First-principles data

Crystal, Space group, Theory, Theoretical electronic band gap Eg with SOC included [eV], ρ_calc [g/cm3], ΔE vs. competing phases [meV atom⁻¹]
TiSn8GeO20, Cmm2, HSE06, 3.05, 6.65, 23